Ni2PdPt3 in P4/mmm by r²SCAN => compression modulus 230 GPa
tetragonal GaPdIrHf in I-4m2 by r²SCAN => intensity reflection coefficient at 450 nm 54 %, intensity reflection coefficient at 550 nm 53 %, intensity reflection coefficient at 633 nm 54 %, intensity reflection coefficient at 650 nm 54 %